Simulation summary

With HSE06//r2SCAN+rVV10, we obtain for the reaction H(surface) + 1/2 I2(g) → I(surface) + 1/2 H2(g) on Si0.5Ge0.5(100)-(2×1), initially with one H on each dimer atom, in which 3.3 H per nm² have been swapped for I (simulation cell with a 1.23 nm² cross-section parallel to the surface) (remark: r2SCAN+rVV10 missed its lab check on metals; one random arrangement of the alloy) an average reaction energy from zero to this coverage of -0.82 eV. Calculations on a Li interstitial defect (Li_i) in GaAs (charge +1, atom: As with 4 Ga at 2.48 to 2.50 Å and 1 Li at 2.50 Å, 2.5 Å from the defect) with r2SCAN ΔSCF (remark: such values missed their lab check; one k-point can split like atoms by about 0.3 eV) yield a ΔBE(As 3d) vs. defect-free bulk of 0.35 eV, an initial-state term of ΔEB(As 3d) (defective minus perfect crystal) of 0.36 eV and a final-state relaxation contribution to the As 3d BE shift from the perfect-lattice value of -0.01 eV. With DD-RSH-CAM, we obtain for Na replacing Mg (Na_Mg) in MgO (remark: a lower state may be missing; the carriers may be the host's own; a charge may not be stable; the host's gap may be too wide; this method missed its lab check) an E(0/+) - E_VBM of 0.36 eV and a donor ionization energy (0/+) of 8.16 eV. Calculations on Mo diffusion via vacancies in NiSi (Pnma, no. 62) (substitutional on the Ni site, paired with a Ni vacancy, b < a < c setting) with r²SCAN (remark: not checked against measurements) yield a binding energy of the solute–vacancy pair (positive values mean binding) of 0.13 eV. Calculations on the gas-phase dissociative ionization e⁻ + HfCp2Cl2 → HfCpCl2 + Cp⁺ + 2 e⁻ with ωB97M-V//ωB97X-D3(BJ) (remark: not checked against measurements) yield a minimum energy thermochemically required for the reaction at 0 K of 12.33 eV. Calculations on the reaction [C5H7O2]* + Ru(cymene)(chd) → [C5H7O2]Ru(cymene)* + chd (Ru(cymene)(chd) = (1,3-cyclohexadiene)(p-cymene)ruthenium) at a full inhibitor layer of acetylacetone (enol) (bound by Hacac → C5H7O2* + ½ H2; 2.5 per nm²), less one molecule per cell, on pristine Ru(0001) (cell footprint 1.57 nm²) with r2SCAN+rVV10 (remark: not checked against measurements; a spectator ligand has slipped on or left its metal; other bonds change too) yield a reaction energy from the separated reactants to the separated products of 0.25 eV. Calculations on Hf2P (Pnnm, no. 58) with rev-vdW-DF2 (remark: not checked against measurements) yield a formation energy (from solid Hf and black phosphorus) of -1.02 eV atom⁻¹. Calculations on atomic Br adlayer on W(110) (1.14 nm² of surface per periodic cell) with RPBE//rev-vdW-DF2 yield an average formation energy per adsorbate at a coverage of 0.9 nm⁻², relative to gas-phase Br2 of -2.18 eV, an average formation energy per adsorbate at a coverage of 2.6 nm⁻², relative to gas-phase Br2 of -2.19 eV, an average formation energy per adsorbate at a coverage of 3.5 nm⁻², relative to gas-phase Br2 of -2.19 eV, an average formation energy per adsorbate at a coverage of 5.3 nm⁻², relative to gas-phase Br2 of -2.09 eV, an average formation energy per adsorbate at a coverage of 7.0 nm⁻², relative to gas-phase Br2 of -1.93 eV and an average formation energy per adsorbate at a coverage of 7.9 nm⁻², relative to gas-phase Br2 of -1.77 eV. Calculations on the coherent twin interface on the (111) plane in BN (F-43m, no. 216) (periodic rotation twins 36 Å apart, stretched equally by 2% along both in-plane directions) with r²SCAN (remark: not checked against measurements; a shift away from the gap comes only from the repetition) yield a calculated decrease in band gap of -0.061 eV, a valence band edge shift with respect to the perfect crystal of -0.006 eV and an E_CBM − E_CBM(perfect crystal) of 0.055 eV. Calculations on the O-S pair (interstitial O and S off-centre on a vacant Al site) in Al (Fm-3m) (108-site supercell, 4.99 Å apart, sharing no host neighbours, O beside 4 Al, S beside 5 Al) with RPBE on rescaled r2SCAN geometries (remark: not checked against measurements; takes r2SCAN's k-mesh correction, which is too large for this functional; may include binding to the vacancy beside S; may not be converged with the k-mesh) yield a binding energy Eb (positive values indicate an attractive interaction) of 0.079 eV. With rev-vdW-DF2//r2SCAN+rVV10, we obtain for the reaction AlH* + 2 F* → Al vacancy + AlHF2(g) at a top Al atom (originally bonded to 5 F) on α-AlF3(11-20) (1.39 nm² cell) (remark: not checked against measurements) an etch product desorption energy of 3.41 eV. With r2SCAN+rVV10, we obtain for the etch step ClF3(g) → ClF (on 1 Ti) + 2 F (each on 1 Ti) (ClF3 breaking its Cl-F bond) on clean TiC(100) surface (simulation cell with a 1.21 nm² cross-section parallel to the surface) a zero-point energy correction to the reaction energy, from separated reactants to product of -0.02 eV. With ωB97M-V//ωB97X-D3(BJ), we obtain for gaseous W(CO)2(NH3)⁻ (doublet, anion of: amminedicarbonyltungsten) a relative electronic energy of the quartet state (doublet = 0) of 0.19 eV. With PBEsol ΔSCF on r2SCAN+rVV10 geometries, we obtain for an F atom (bonded to Si; F-Si 1.66 Å) of intact adsorbed SiF4 on amorphous InGaZnO4 bearing 6.9 OH groups per square nanometer (adsorbed at an areal density of 0.86/nm²) (remark: not checked against measurements; one small patch, and a learned potential made the glass; the surface is metastable, as it has a lower form; a bond of the surface opens) a ΔBE(F 1s) vs. F bonded to Si in SiF4(g) of -3.18 eV. Calculations on the gas-phase dissociation Sn(allyl)2 → Sn(allyl) + allyl with r2SCAN-D4//ωB97X-D3(BJ) (remark: not checked against measurements) yield a BDE(0 K) of 1.57 eV. With r2SCAN+SOC + Boltzmann transport with a constant mean free path, we obtain for LaPd2Ga2 (P4/nmm, no. 129) (structure optimized with r2SCAN) (remark: the same calculation in r2SCAN missed its lab check; a lower, magnetic state may exist; the mean Hall coefficient's sign depends on the scattering that is assumed; so anisotropic that a polycrystal's value can lie far from the mean) a 295 K ordinary Hall coeff. (low field, B along a, − for electrons, + for holes) of -1.29 ×10⁻¹⁰ m³/C, an ordinary Hall resistivity per unit field ρH/B at 295 K for weak B along c (negative for electron-like conduction) of 0.575 ×10⁻¹⁰ m³/C and an ordinary RH at 295 K (low-field limit, directional average, negative if electron-like) of -0.667 ×10⁻¹⁰ m³/C. Calculations on a Cl atom (in ClMoO2; bonded to Mo) of the adsorbed product of the step MoO2Cl2 → MoO2Cl* + Cl* on bare Pt(111) surface (adsorbed at an areal density of 0.94/nm²) with r2SCAN+rVV10 (remark: the program warned about the relaxation's electronic state; the product may have lower forms) yield a d(Cl–Mo) of 2.26 Å and a z coordinate relative to the highest non-hydrogen atom of the slab without adsorbate of 3.4 Å. Calculations on surface-bound Al(CH3CH(CH2)CH3)3 on Al3Ti(110) with aluminum termination with RPBE//rev-vdW-DF2 (remark: the same calculation in rev-vdW-DF2 missed its lab check) yield a surface binding energy of the adsorbate, Eb (negative if bound) of 0.59 eV and an energy of formation from Al(s), CH4(g) and H2(g) of 10.24 eV. Calculations on the Na + Ni system (two neutral atoms in free space) (lowest state found, E(AB) − E(A) − E(B)) with scalar-relativistic LDA (remark: not checked against measurements) yield an interaction energy at a separation of 0.45 Å of 817.5 eV, an interaction energy at a separation of 0.5 Å of 594.4 eV, an interaction energy at a separation of 0.6 Å of 335.7 eV, an interaction energy at a separation of 0.7 Å of 202.4 eV, an interaction energy at a separation of 0.8 Å of 124.3 eV and an interaction energy at a separation of 0.9 Å of 75.17 eV. Calculations on the bond-scission step SiHN(C(CH3)(NCH(CH3)2))(CH(CH3)2)(ad) → H(ad) + SiN(C(CH3)(NCH(CH3)2))(CH(CH3)2)(ad) on the Si-terminated (111) facet of CoSi2 with harmonic transition-state theory on r2SCAN+rVV10//rev-vdW-DF2 (remark: the same calculation in rev-vdW-DF2 missed its lab check on barriers) yield a log10 kf(200 °C) in s⁻¹ of 4.2, a log10 kf(300 °C) in s⁻¹ of 5.7, a log10 kf(400 °C) in s⁻¹ of 6.8 and a log10 of the reverse reaction rate per site in s⁻¹ at unit coverages and 300 °C of -1.6. With r2SCAN+rVV10, we obtain for a rutile TiO2 supercell (8 formula units) with 1 Ta substituting for Ti and 1 N for O (most stable configuration found, cell and ions fully relaxed, Cm symmetry) (remark: not checked against measurements) an effective coordination number of Ta of 6, a maximum displacement of tantalum atoms from their ideal sites of 0.03 Å, a maximum displacement of oxygen atoms from their ideal sites of 0.05 Å and a maximum displacement of nitrogen atoms from their ideal sites of 0.01 Å. Calculations on single-layer MoS2 after substitution of 2 O for each of 0.7 S atoms per nm² (simulation cell with a 1.40 nm² cross-section parallel to the surface) with r2SCAN+rVV10 (remark: from a provisional projection) yield an ICOHP_avg,before of retained S–Mo back bonds for surface S that ends up bonded to 1 added O of -3.46 eV and a final-state average ICOHP of the unbroken back bonds to Mo of surface S atoms having 1 added O neighbors of -3.52 eV. Calculations on the reaction Si(CH3)(OC(CH3)(CHC(CH3)(O)))* → acac* + SiCH3* on Co(0001) (acac: acetylacetonate) with harmonic transition-state theory on RPBE//rev-vdW-DF2 yield a log10 kf(200 °C) in s⁻¹ of 5.9, a log10 kf(300 °C) in s⁻¹ of 7.1, a log10 kf(400 °C) in s⁻¹ of 7.9 and a log10 of the reverse reaction rate per site in s⁻¹ at unit coverages and 300 °C of 7.3. With PBE0-D3(BJ)/SMD//B3LYP-D4, we obtain for the cleavage of the Si–Si bond in the Si cluster model Si(OH)3-SiH3 by aqueous H2F3⁻ (associative attack at 1 molar etchant, with 3 more water molecules included explicitly) (remark: this method missed its lab check) a Gibbs free energy of association of the separated reactants into the reactant complex at 25 °C of 7.9 kJ/mol, a first transition-state free energy referenced to the reactants at infinite separation (silicon–fluorine bond formation, 25 °C) of 53.5 kJ/mol, a G(adduct intermediate) − G(separated reactants) at 25 °C of 38.3 kJ/mol, a ΔG‡ of TS2 for Si–Si scission with 4 H transfers at 25 °C, measured from the separated reactants of 54.8 kJ/mol and a ΔGPC relative to isolated reactants (T = 25 °C) of -105.6 kJ/mol. With r2SCAN+rVV10, we obtain for a free-standing (100) film of 6 cation layers cut from polar orthorhombic (Pca21) HfO2 (polar axis c, with 1 HCl taken up on each face per 25 Å² cell) (remark: not checked against measurements) a surface relaxation of the metal-layer spacing d_1,2 compared with the bulk crystal (first layer outermost, mean of both surfaces) of 0.6 %, a surface relaxation of the metal-layer spacing d_2,3 compared with the bulk crystal (first layer outermost, mean of both surfaces) of 0.5 % and a surface relaxation of the metal-layer spacing d_3,4 compared with the bulk crystal (first layer outermost, mean of both surfaces) of 0.3 %. With a collision-limit estimate on ωB97M(2)//PBE0-D3(BJ), we obtain for the gas-phase reaction HfCl(OH)3 → HfCl(OH)2 + OH (remark: not checked against measurements) an upper bound on log10(k∞/s⁻¹) at 200 °C of -42.3, an upper bound on log10(k∞/s⁻¹) at 300 °C of -31.9 and an upper bound on log10(k∞/s⁻¹) at 400 °C of -24.7. With r2SCAN on PBEsol geometries, we obtain for random vacancies on the Si sublattice of VSi2 (P6222, no. 180) (Si-site fraction 5%, overall site fraction 3.2/100) an approximate relative contribution of vanadium to the PDOS at EF of 93 % and an approximate relative contribution of silicon to the PDOS at EF of 7 %. With ωB97M-V//ωB97X-D3(BJ), we obtain for the gas-phase reaction WF6 + SiH3OH → W(OSiH3)F5 + HF (second reactant: a molecular model of a lone silanol, in its smallest model; surface modeled: silica) (remark: not checked against measurements) a ΔrH(298 K) of -13.0 kJ/mol, a Gibbs free energy of reaction at 100 °C and 1 bar of -17.7 kJ/mol, a Gibbs free energy of reaction at 200 °C and 1 bar of -18.0 kJ/mol, a Gibbs free energy of reaction at 300 °C and 1 bar of -18.3 kJ/mol and a Gibbs free energy of reaction at 400 °C and 1 bar of -18.6 kJ/mol. Calculations on an O atom (bonded to 1 In and 3 Zn; 2.63 Å from the defect) at an O vacancy holding one H (charge -1; as H on metal; the missing O was bonded to 2 In and 2 Zn; nearest metals Zn at 1.6 Å, In at 1.9 Å, Zn at 2.3 Å, In at 2.8 Å and Zn at 3.5 Å) in amorphous 1:1:2 indium-gallium-zinc oxide with r²SCAN (remark: such values missed their lab check; a learned potential made the glass; metals trap two of the electrons, and in HSE06 such forms are almost never as stable as charge +1) yield a ¹⁷O NMR quadrupolar coupling parameter C_Q of -1.97 MHz and a quadrupole asymmetry parameter η of 0.56. With r2SCAN+rVV10, we obtain for pseudomorphic Co on Ni(100) (remark: this method missed its lab check on wetting; the reference is hcp Co, though this method puts fcc lower) a film growth energy per atom for ML 1 with unstrained bulk metal as the reference (negative sign = wetting) of 0.02 eV, an energy cost per atom of growing monolayer 2 from strain-free bulk metal of -0.11 eV, an energy cost per atom of growing monolayer 3 from strain-free bulk metal of -0.02 eV and a change in surface energy on adding the first monolayer, relative to the bulk metal of 0.05 J/m^2. With scalar-relativistic Hartree-Fock, we obtain for the Kr + Pt system (two neutral atoms in free space) (unrestricted formalism, lowest electronic state obtained) (remark: unlike r2SCAN's) a difference between the numbers of majority- and minority-spin electrons at 0.35 Å of 2, a difference between the numbers of majority- and minority-spin electrons at 0.7 Å of 2 and a difference between the numbers of majority- and minority-spin electrons at 2.4 Å of 2. Calculations on an O atom (bonded to 2 Ga and 2 Zn at 1.87 to 2.15 Å) in amorphous 1:2:1 indium-gallium-zinc oxide (pristine, quenched model 4) with HSE06 on r2SCAN geometries (remark: such values missed their lab check; a learned potential made the glass) yield a ¹⁷O NMR quadrupolar coupling parameter C_Q of -3.92 MHz.